Computed values

Compound  Symmetry  Case  Theory  Remark  Result
WC  P-6m2  WC prototype, relaxed (0001)[1-100] shear at fixed hydrostatic pressure P = 8 GPa, stress and strain referenced to the unsheared crystal at P  DFT (PBEsol)  -  true shear stress τ at γ = 17.5% 39.0 GPa; true shear stress τ at γ = 21% 35.4 GPa
α-quartz SiO2  P3221  Hg on Si's site, charge +1, spin 3/2, about C1 symmetry, nucleus: O with 1 Si at 1.62 Å and 1 Hg at 1.93 Å, 2.97 Å from the atom with the most spin  r2SCAN on HSE06 geometries  a lower, rearranged state exists; the ground state is unsure  ¹⁷O nuclear quadrupole coupling e²Qq/h -5.44 MHz; Voronoi atomic spin population ρ 0.203 electrons
amorphous mixed oxide of indium, gallium and zinc in the atomic proportions 2:1:1  -  O atom (bonded to 1 In and 2 Ga; 2.61 Å from the defect) at an O vacancy (charge 0; the missing O was bonded to 1 In and 2 Ga; nearest metals In at 1.6 Å, Ga at 1.7 Å, Ga at 2.2 Å, Zn at 3.4 Å and Zn at 3.5 Å)  r2SCAN meta-GGA  such values missed their lab check; a learned potential made the glass  ¹⁷O C_Q 4.97 MHz; η (EFG) 0.51
an extra Ag atom in amorphous GeSe  -  charge +1, mean over cells  r2SCAN+rVV10 on r2SCAN geometries  not checked against measurements; a learned potential made the glass  energy barrier to migrate 10 Å from the most stable site 0.55 eV
[Ce(H2O)8]³⁺(aq) + C5H8NO2⁻(aq) ⇌ [Ce(C5H8NO2)(H2O)7]²⁺(aq) + H2O  -  ligand, in any protonation state: L-prolinate  PBE0-D3(BJ)/SMD//B3LYP-D4 with no outer waters  the same calculation in ωB97M-V/SMD missed its lab check; the method's mean absolute error on like measurements is 10.0 log units  base-10 logarithm of the binding constant K at 25 °C 8.0
Al2La  Fd-3m  complex formed by the O interstitial and a missing La atom  LAK + defect scattering theory  not checked against measurements  Δρ0/c in the dilute limit 48.9 μΩ cm per at.%
ordered Hf0.5Zr0.5O2  Pc  complex formed by La replacing Zr and W replacing Hf, atomically ordered alloy, global-minimum geometry for each charge state q  HSE06 hybrid DFT  not checked against measurements  relaxation volume ΔV_rel of the 0 charge state 9.4 Å^3
SiH3CH3 adsorbed on Si-terminated NbSi2(10-12) precovered with 5.2 I per nm²  -  1.53 nm² surface supercell  r2SCAN+rVV10//rev-vdW-DF2  the same calculation in rev-vdW-DF2 missed its lab check on clean surfaces; the surface itself rearranges; an adsorbed state may be short-lived  ΔE_ads (negative for stable adsorption) -0.41 eV
4H-SiC  P63mc  Br on C's site, 4H polytype, hexagonal (h) C site, charge +3  HSE06 (partly with r2SCAN force constants) + T-matrix  not checked against measurements; the defect's scattering is probably a little low; a charged defect's resonance can depend on the cell's size; from a small supercell, whose images affect the defect strongly  frequency of the lowest phonon-scattering resonance, sharp or broad, determined from scattering phase shifts 5.1 THz
a shorted capacitor of tetragonal (P4mm) KNbO3 (001) between TiN(001) electrodes  -  17 cation planes thick, ending in KO, rock-salt TiN strained to fit the film, started as one domain, polarity named as it started  PBEsol with a finer k-mesh on r2SCAN+rVV10 geometries  the same calculation in HSE06 missed its lab check; the electrode is strained by up to 6.0%; the film split into two opposed domains, so its polarization and field are only means; carriers spilled into the film in r2SCAN+rVV10, so barriers and fields reflect a pinned band edge, not the interface; rough, as the potential in the film isn't linear  electron injection barrier at the electrode from which the polarization points away -0.43 eV; electron Schottky barrier height with polarization pointing toward the interface -0.46 eV; Schottky barrier for holes ΦBp (P away from the contact) 1.95 eV; hole Schottky barrier height with polarization pointing toward the interface 1.98 eV
Ta4N5  I4/m  vanadium replacing Ta  RPBE on r2SCAN geometries  not checked against measurements  solution energy of V relative to bulk V and bulk Ta 0.20 eV
cubic Sc2O3  Ia-3  interstitial N  r2SCAN meta-GGA  the spin is unsure; a lower state may be missing  number of unpaired electrons per defect of charge +3 0.0; number of unpaired electrons per defect of charge +2 1; number of unpaired electrons per defect of charge 0 1; number of unpaired electrons per defect of charge -1 0.0; local magnetic moment on the N atom in charge state +2, within its PAW sphere 0.46 μB; local magnetic moment on the N atom in charge state 0, within its PAW sphere 0.39 μB
initially clean Al(110) with 2.2 Br atoms added per nm²  -  recoil ejection of AlBr from the surface, whole AlBr group kicked along the outward surface normal, 7 Al–Al bonds to the surface, group's Al atom 2.31 Å below the topmost atom, 0.90 nm² cell, 0 K  r2SCAN+rVV10 on r2SCAN geometries  the same calculation in r2SCAN missed its lab check on differences between elements' cohesive energies  unrelaxed removal energy of neutral AlBr (all atoms fixed) 2.70 eV
La3Cd2As6  C2/m  r2SCAN structure, axes b < c < a  r2SCAN+SOC + Boltzmann transport with a constant mean free path  not checked against measurements  relative resistivity change in a transverse magnetic field (orbital effect, averaged over three axes, B times mean free path of 100 T nm) 4.6 %; relative resistivity change in a transverse magnetic field (orbital effect, averaged over three axes, B times mean free path of 1000 T nm) 130 %; longitudinal Lorentz-force magnetoresistance Δρ/ρ0 (three-axis mean, B × mean free path = 100 T nm) 4.2 %; longitudinal Lorentz-force magnetoresistance Δρ/ρ0 (three-axis mean, B × mean free path = 1000 T nm) 84 %
β-Si3N4(0001) functionalized with NH2 at 6.0/nm² and NH at 6.0/nm²  -  band of the rock of NH2 bonded to Si (2 modes per cell) at the reacting site after the step N-H* + Si(nPr)Cl3 → N-Si(nPr)Cl2* + HCl, 1.5 nm² supercell  r2SCAN+rVV10  not checked against measurements; the product may have lower forms  IIR per cell (E ⊥ surface) 11 km/mol
hydroxylated α-Al2O3(0001), with 15.3 bridging OH per nm²  -  band of the O-H stretch of weakly hydrogen-bonded OH bonded to two Al (one mode per cell) at the reacting site after the step O-H* + MoOCl4 → O-MoOCl3* + HCl, 1.4 nm² cell  DFT (PBEsol)  such values missed their lab check in r2SCAN+rVV10; the product may have lower forms  ν̃_harm 3544 cm^-1
rhombohedral LaAlO3  -  complex formed by Ca replacing La and a missing O atom, charge +1, atom: Al with 5 O at 1.77 to 1.87 Å, 2.1 Å from the defect  r2SCAN ΔSCF  such values missed their lab check, which had only other elements  Al 2p binding energy shift with respect to the pristine bulk 0.16 eV; Al 2p initial-state CLS vs. defect-free bulk 0.17 eV; core-hole screening component of the aluminum 2p XPS chemical shift vs. the defect-free crystal -0.01 eV
O2 adsorbed on Rh(211) precovered with 1.7 acac per nm²  -  1.78 nm² cell, acac: acetylacetonate  r2SCAN+rVV10//rev-vdW-DF2  the same calculation in rev-vdW-DF2 missed its lab check on clean surfaces; an adsorbed state may be short-lived; the slab's lower magnetic state isn't used  ΔE_ads (negative for stable adsorption) -2.19 eV
amorphous indium gallium oxide with an atomic In:Ga ratio of 3:1  -  O atom (bonded to 4 In; 3.02 Å from the defect) at an O vacancy with one H 3.2 Å away (charge -1; as H on metal; the missing O was bonded to 4 In; the metals nearest to the vacant site are In at 1.8 Å, In at 1.8 Å, In at 2.4 Å, In at 3.8 Å and In at 3.8 Å)  r2SCAN meta-GGA  not checked against measurements; a learned potential made the glass; metals trap two of the electrons, and in HSE06 such forms are almost never as stable as charge +1; without the cell's charged background, about 0.2 eV higher per unit of positive charge; with the core hole its sign may differ  initial-state O 1s binding energy relative to the average for oxygen in the defect-free film 0.26 eV; defect-induced initial-state shift in the O 1s binding energy of the same atom -0.09 eV
Si0.5Ge0.5 (100) (2×1) dimer-reconstructed surface, one H per dimer atom, partly Cl-substituted (4.9 Cl/nm² in place of H)  -  recoil ejection of Cl from the surface, primary knock-on atom Cl in the topmost position, 1 Cl–Ge bond to the slab, directed along the normal toward vacuum, 1.22 nm² cell, 0 K  RPBE on r2SCAN geometries  not checked against measurements  vertical dissociation energy for removing a neutral chlorine atom at fixed geometry 3.30 eV
hydroxylated monoclinic HfO2(-111) with 2.3×10¹⁴ cm⁻² terminal and 2.3×10¹⁴ cm⁻² bridging OH groups  -  reaction O-H* + Cu(hfac)2 → O-Cu(hfac)* + Hhfac (first ligand exchange), surface cell area 1.31 nm²  RPBE//r2SCAN+rVV10  not checked against measurements  reaction energy from separated reactants to separated products 0.73 eV; reaction energy at the most stable site found, from separated reactants to separated products 1.10 eV; energy change from separated reactants to products still adsorbed on the surface 1.41 eV; energy required to desorb the gaseous product -0.68 eV
amorphous mixed oxide of indium, gallium and zinc in the atomic proportions 2:1:2  -  O atom (bonded to 3 In and 1 Ga at 1.91 to 2.21 Å), no defects, quench #7  LAK on r2SCAN geometries  such values missed their lab check; a learned potential made the glass  ¹⁷O C_Q 1.00 MHz
initially bare Si(100), with buckled dimers (p(2×2)), then modified (added HF: 1.7 per nm²)  -  recoil ejection of SiF from the surface, kick along the outward normal to the group SiF as a whole, which has 3 Si-Si bonds to the surface and whose Si lies 1.50 Å below the highest atom, 1.18 nm² cell at 0 K  r2SCAN meta-GGA  -  average Si–Si bond distance to the substrate before the kick 2.38 Å; Si-F bond distance internal to the group, pre-kick 1.62 Å; group Bader charge q_Bader before recoil -0.04 e
amorphous In-Ga oxide (In:Ga = 2:1)  -  O atom (bonded to 2 In and 1 Ga; to 3 In without the defect; 3.13 Å from the defect) at an O vacancy holding two H (charge 0; as two H on metals; the missing O was bonded to 2 In and 1 Ga; nearest metals Ga at 1.9 Å, In at 2.0 Å, In at 2.1 Å, In at 3.4 Å and In at 3.8 Å)  r2SCAN meta-GGA  not checked against measurements; a learned potential made the glass; the structure isn't a minimum in HSE06; includes a lasting rearrangement of the glass; with the core hole its sign may differ  initial-state O 1s binding energy relative to the average for oxygen in the defect-free film -0.42 eV; defect-induced initial-state shift in the O 1s binding energy of the same atom -0.03 eV
Si vacancy defect near the (001) Si/Si4O5N2 interface  -  in the silicon, 3.4 Å away from interface 1  r2SCAN meta-GGA  one site in one model; one charge is only metastable; a nearby site is lower; a lower state of another sort isn't counted; the same calculation in HSE06 missed its lab check  E(+2/+1) − EV, with EV of Si -0.25 eV; E(-1/-2) − EV, with EV of Si 0.82 eV
amorphous mixed oxide of indium, gallium and zinc in the atomic proportions 1:1:4  -  O atom (bonded to 4 Zn; 3.40 Å from the defect) at interstitial H (charge -1; as a hydroxyl; nearest metals Zn at 2.3 Å, Zn at 2.7 Å, Zn at 2.7 Å, Ga at 2.8 Å and In at 2.8 Å)  r2SCAN meta-GGA  such values missed their lab check; a learned potential made the glass; metals trap two of the electrons, and in HSE06 such forms are almost never as stable as charge +1; includes a lasting rearrangement of the glass  ¹⁷O C_Q 1.99 MHz; η (EFG) 0.51
AlN(10-10) with one F on each top Al and one H on each top N  -  recoil ejection of F from the surface, primary knock-on atom F in the topmost position, 1 F–Al bond to the slab, directed along the normal toward vacuum, 0.93 nm² cell, 0 K  r2SCAN meta-GGA  not checked against measurements  vertical dissociation energy for removing a neutral fluorine atom at fixed geometry 7.17 eV
reaction Cu(cyclo[CCHCHCHCH])(P(CH3)3)* → Cu(P(CH3)3)* + cyclo[CCHCHCHCH]* on Al/Cu-terminated η2-CuAl(001) (axes b < c < a)  -  -  rev-vdW-DF2  -  transition-state Cu–C bond length for the bond being broken 2.44 Å; magnitude of the imaginary vibrational wavenumber at the saddle point, slab kept rigid 56 cm^-1; net adsorbate charge at the transition state from Bader analysis -1.37 e; ZPE difference between transition state and initial state -0.04 eV
SiBrI3* → SiI3* + Br* on the Si-terminated Mo5Si3(110) surface  -  -  harmonic transition-state theory on optB88-vdW//rev-vdW-DF2  the same calculation in rev-vdW-DF2 missed its lab check on barriers  log10(k1/s⁻¹), forward step, T = 200 °C 8.5; log10(k1/s⁻¹), forward step, T = 300 °C 9.2; log10(k1/s⁻¹), forward step, T = 400 °C 9.7; log10 of the reverse rate constant in s⁻¹ at 300 °C, per site at unit coverages 5.2; reactive sticking coefficient at 300 °C (log10) 0.0
the gas-phase protolysis B(CH3)2(NH2) + NH3 → B(CH3)(NH2)2 + CH4  -  -  ωB97M-V//ωB97X-D3(BJ)  -  enthalpy of reaction at 298 K -89.8 kJ mol⁻¹; reaction free energy ΔG at 100 °C and 1 bar -86.4 kJ mol⁻¹; reaction free energy ΔG at 200 °C and 1 bar -85.6 kJ mol⁻¹; reaction free energy ΔG at 300 °C and 1 bar -84.7 kJ mol⁻¹; reaction free energy ΔG at 400 °C and 1 bar -83.9 kJ mol⁻¹
AlN (wurtzite), In content 16.7% and La content 16.7% of cation sites  -  cell and ions relaxed to zero stress, single Al32In8La8N48 SQS cell  DFT-LDA  -  √(C33^D/ρ) 7.65 km s⁻¹
cubic Y2O3  -  complex formed by Ca replacing Y and the H interstitial, defect charge 0, at the Y position coordinated by 6 oxygen atoms at 2.28 Å  r2SCAN meta-GGA  such values missed their lab check  initial-state O 1s ΔBE referenced to the defect-free host (1 atom, distance to defect center 3.5 Å, algebraic minimum over 2 nonequivalent sites at that distance) -0.29 eV; O 1s BE(defective) − BE(pristine), initial state only, single atom, higher-valued of 2 kinds of site at 3.5 Å from the defect centre 0.03 eV